calcium ferrite-type CaAl$_2$O$_4$ (Pnma, no. 62) / DFT-HSE06 / theoretical least direct gap: 6.75 eV / density: 4.00 g/cm³ / energy above competing phases: 45 meV/atom [expt.: CaAl2O4 (monoclinic, P21/c): density 2.98 g/cm³ (298 K)]
trigonal KLaS$_2$ (P3m1, no. 156) / DFT-PBE / theoretical least direct gap: 2.87 eV
Ba2TeCl3 (I4/mmm) / DFT-PBE / theoretical least direct gap: 1.55 eV
rock-salt SrO (Fm-3m) / PBE0 / theoretical least direct gap: 5.63 eV / density: 5.03 g/cm³ [expt.: smallest direct gap 5.79 eV (NaCl type, single crystal, 2 K, direct gap at X point), density 5.009 g/cm³ (rock salt, 298 K, X-ray density)]